Calculated properties

We ran r2SCAN+rVV10 on Hf3S5 [P-1] and found that its volume per atom is 20.5 Å^3/atom.
When monoclinic GeRh₂Sn₆ [C2/m] is calculated with r2SCAN meta-GGA, the formation enthalpy is -0.20 eV atom⁻¹.
We ran HSE06 hybrid DFT on tetragonal tristrontium aluminate [I4/mmm] and found that its calculated Eg (direct) is 3.87 eV. In experiments on Sr3Al2O6 (Pa-3), the band gap is 6.3 eV.
We ran r2SCAN meta-GGA on tetragonal ordered Sr₀.₆Ca₀.₄O [P4/nmm] and found that its net magnetic moment μ is 0.00 μB per atom.
We ran r2SCAN meta-GGA on tetragonal Fe₄Ge₃Nb₄Si₄ [I4/mmm] and found that its maximum local moment m_max is 1.82 μB, its magnetization is 0.00 T, its absolute DOS spin polarization at EF is 0.00 % and its energy of the lowest non-ferromagnetic order relative to the ferromagnetic state is -40.2 meV per magnetic atom.
When monoclinic indium(III) telluride [Cc] is calculated with r2SCAN+rVV10, the formation enthalpy is -0.42 eV atom⁻¹. As measured, In2Te3 (F-43m) has a formation enthalpy of -191.7 kJ/mol.
We ran r2SCAN meta-GGA on the hexagonal AsFe₃ (0001) surface [P6₃/mmc] and found that its workfunction is 4.44 eV.
When the rhombohedral Ba₂H₁₂MgN₆ (0001) surface [R3̄] is calculated with r2SCAN meta-GGA, the surface formation energy is 0.05 J/m2.